* ScPd7Ga2 in I4/mmm, #139, Li-on-Pd substitution (Li_{Pd}) (4-fold site), Li doping level: 14.3%: LDA average DOS within approximately ±0.4 eV of the Fermi level 0.339 states/eV per atom
* Mg6Ag5Sn in C2/m, #12, neutral Ag vacancy (V_{Ag}) (site 3 of 3), 24 atoms/cell: r2SCAN average DOS within approximately ±0.4 eV of the Fermi level 0.281 states/eV per atom
* SrMg5Sn2O in Cm, #8: r2SCAN average DOS within approximately ±0.4 eV of the Fermi level 0.259 states/eV per atom, highest phonon frequency at q = 0 for the cell used in the calculation 329.5 1/cm, mixing enthalpy with respect to P-3m1 Sr6Sn2O and P-3m1 Mg6Sn2O 59.96 meV atom⁻¹
* MgLa14Bi in P4/mmm, #123, neutral Mg-on-La antisite (Mg_{La}) (site 5 of 5), 32 atoms/cell: PBEsol average DOS within approximately ±0.4 eV of the Fermi level 1.348 states/eV per atom
* Ti2As in Pnma, #62, Ga-on-As substitution (Ga_{As}), on 1 of 8 sublattice sites: PBEsol average DOS within approximately ±0.4 eV of the Fermi level 0.906 states/eV per atom
* Au3AgSn3 in R-3, #148, Zn-on-Ag substitution (Zn_{Ag}), on 1 of 4 sublattice sites: HSE06 average DOS within approximately ±0.4 eV of the Fermi level 0.320 states/eV per atom
* Ti4SiC2Sb in P-6m2, #187, neutral Sb-on-Ti antisite (Sb_{Ti}) (site 1 of 2), 32 atoms/cell: PBEsol average DOS within approximately ±0.4 eV of the Fermi level 0.497 states/eV per atom
* TiTaCu2Ge4 in P4mm, #99, neutral Ta vacancy (V_{Ta}), 32 atoms/cell: r2SCAN+D3(BJ)-ATM+SOC average DOS within approximately ±0.4 eV of the Fermi level 0.355 states/eV per atom
* ZnAl5 in P2/m, #10: r2SCAN average DOS within approximately ±0.4 eV of the Fermi level 0.333 states/eV per atom
* CoIn8 in P31m, #157, Mg-on-In substitution (Mg_{In}) (next to 9 In), on 1 of 24 sublattice sites: PBEsol average DOS within approximately ±0.4 eV of the Fermi level 0.515 states/eV per atom
* V2CoNiSi2 in R-3m, #166, neutral Si-on-Ni antisite (Si_{Ni}), 24 atoms/cell: r2SCAN average DOS within approximately ±0.4 eV of the Fermi level 0.629 states/eV per atom, spin polarisation near the Fermi level 6.64 %, net magnetic moment of the simulation cell (spin only) 6.125 μ_B, maximum site-projected spin moment 1.144 μ_B
* YbZn11 in I41/amd, In substituting for Zn (site 1 of 3), 1 in 22: HSE06 average DOS within approximately ±0.4 eV of the Fermi level 0.185 states/eV per atom
* half-Heusler MgPdSb, Sn-on-Sb substitution (Sn_{Sb}), Sn doping level: 5%: PBEsol average DOS within approximately ±0.4 eV of the Fermi level 0.390 states/eV per atom
* FeRh2Co in I-4m2, #119, neutral Co vacancy (V_{Co}), 32 atoms/cell: optPBE-vdW average DOS within approximately ±0.4 eV of the Fermi level 1.429 states/eV per atom, spin polarisation near the Fermi level 0.36 %, maximum site-projected spin moment 2.502 μ_B
* WOBr2I2 in C2/m, #12: HSE06 average DOS within approximately ±0.4 eV of the Fermi level 0.084 states/eV per atom
* MnPd14Au in P4/mmm, #123, neutral Au-on-Pd antisite (Au_{Pd}) (site 3 of 5), 32 atoms/cell: HISS average DOS within approximately ±0.4 eV of the Fermi level 0.377 states/eV per atom, spin polarisation near the Fermi level -56.65 %, net magnetic moment of the simulation cell (spin only) 18.35 μ_B, maximum site-projected spin moment 4.524 μ_B
* IrCo5 in P-62m, #189, Zn-on-Co substitution (Zn_{Co}) (next to 9 Co and 3 Ir), on 1 of 30 sublattice sites: N12 average DOS within approximately ±0.4 eV of the Fermi level 1.273 states/eV per atom, spin polarisation near the Fermi level -21.36 %, maximum site-projected spin moment 1.631 μ_B
* delafossite PdCoO2: HISS average DOS within approximately ±0.4 eV of the Fermi level 0.067 states/eV per atom
* Hf4BiAsP2 in P-6m2, #187, Ti-on-Hf substitution (Ti_{Hf}) (3-fold site), on 1 of 16 sublattice sites: HSE06 average DOS within approximately ±0.4 eV of the Fermi level 0.217 states/eV per atom
* Ti8Ni2CuAg in I4/mmm, #139: optPBE-vdW average DOS within approximately ±0.4 eV of the Fermi level 0.803 states/eV per atom, mixing enthalpy with respect to P4/mmm Ti4NiCu and P4/mmm Ti4NiAg 11.03 meV atom⁻¹
* Mo2RuNiSi2 in R3m, #160, neutral Si vacancy (V_{Si}) (10-fold site), 24 atoms/cell: r2SCAN average DOS within approximately ±0.4 eV of the Fermi level 0.651 states/eV per atom, spin polarisation near the Fermi level 32.86 %, net magnetic moment of the simulation cell (spin only) 3.579 μ_B, maximum site-projected spin moment 0.679 μ_B
* Hf2PtGe2 in C2/m, Fe substituting for Pt, 16.7% Fe: PBEsol average DOS within approximately ±0.4 eV of the Fermi level 0.436 states/eV per atom
* Pt2Te in P63/mmc, I substituting for Te, 1 in 8: HISS average DOS within approximately ±0.4 eV of the Fermi level 0.356 states/eV per atom
* orthorhombic MnAl6: WC average DOS within approximately ±0.4 eV of the Fermi level 0.330 states/eV per atom